Computed values

r2SCAN meta-GGA run on triclinic Co7Ge8TaTe8 in P1, no. 1 finished: formation energy = -0.06 eV per atom
r2SCAN meta-GGA run on triclinic Ba5SnIr4O18 in P1, no. 1 finished: formation energy = -1.75 eV per atom
r2SCAN+rVV10 run on tetragonal AgAl3As2Te2 (114) surface in P-4m2, no. 115 finished: semilocal ionisation energy = 4.98 eV, semilocal electron affinity = 3.86 eV
r2SCAN meta-GGA run on tetragonal SmFeSi in P4/nmm, no. 129 (remark: 4f levels left out) finished: calculated band gap = 0.00 eV
r2SCAN+rVV10 run on Bi4Sb3Te in P-3m1, (0001) surface finished: surface energy = 0.22 J/m²
r2SCAN+rVV10 run on hexagonal C6N16 (0001) surface in P63/m, no. 176 finished: surface energy = 0.14 J/m²
DD-RSH-CAM with spin-orbit coupling run on AgGaTe2 in I-42d finished: calculated band gap = 1.30 eV [measured: band gap 1.32 eV (chalcopyrite, 298 K, direct)]
r2SCAN meta-GGA run on orthorhombic Sc2Mo3O12 in Pbcn, no. 60 finished: density = 3.06 g/cm³, energy above competing phases = -67 meV/atom, cohesive energy = 6.14 eV/atom
r2SCAN+U+rVV10 run on orthorhombic Ti3VO8 (111) surface in C222, no. 21 finished: surface energy = 0.88 J/m²
the study of doping limits (r2SCAN, against HSE06's band edges) run on CaCd7O8 in Fmm2 finished: n-type doping limit below the conduction-band bottom = -1.98 eV, p-type doping limit above the valence-band top = 0.33 eV
r2SCAN meta-GGA run on orthorhombic V2C in Pbcn, no. 60 finished: shear modulus = 125 GPa, Young's modulus = 324 GPa
G0W0 from r2SCAN run on ZnAl10O16 in R3m finished: calculated band gap by G0W0 = 7.96 eV
DD-RSH-CAM run on rhombohedral NaSmSe2 in R-3m, no. 166 (remark: 4f levels left out) finished: calculated band gap by DD-RSH-CAM = 3.01 eV
r2SCAN+rVV10 run on monoclinic Nb2PdTe6 in C2/m, no. 12 finished: bulk modulus = 33 GPa
r2SCAN+rVV10 run on KOs2O6 in I4122 finished: formation energy = -1.33 eV per atom
HSE06 hybrid DFT run on trigonal Tl4Au6Se5 in P31m, no. 157 finished: calculated least direct gap = 1.70 eV, calculated band gap with spin-orbit coupling = 1.42 eV
HSE06 hybrid DFT run on hexagonal Hf2AgN in P63/mmc, no. 194 finished: volume = 16.2 Å³ per atom
HSE06 hybrid DFT run on trigonal Al2WO6 in P-31m, no. 162 finished: calculated least direct gap = 4.27 eV
r2SCAN meta-GGA run on hexagonal Al3BC3 in P63cm, no. 185, neutral aluminum vacancy defect finished: change of the net moment by a vacancy = 1 μB
r2SCAN meta-GGA run on orthorhombic Sr3Ru2O7 in Cmc21, no. 36 finished: density = 6.08 g/cm³, energy above competing phases = 0 meV/atom, cohesive energy = 5.39 eV/atom, states at Fermi level = 0.22 per eV per atom
derived from HSE06, and from the study of doping limits (r2SCAN, against HSE06's band edges) run on hexagonal LiSrP in P63/mmc, no. 194 finished: span between the two doping limits = 2.46 eV
r2SCAN+rVV10 run on orthorhombic Sc5As2S in Pnma, no. 62 finished: elongation of the equilibrium shape = 1.05, flatness of the equilibrium shape = 1.09, share of the equilibrium shape on its main form of face = 37 %, mean surface energy of the equilibrium shape = 1.343 J/m², formation energy of a 5 nm particle = -1.182 eV per atom, sphericity of the equilibrium shape = 0.94
G0W0 from r2SCAN run on trigonal Ca2Mg(CO3)3 in P31c, no. 159 finished: calculated band gap by G0W0 = 8.54 eV
r2SCAN+U run on FeO in Immm finished: energy of a vacancy of O in a face = 4.92 eV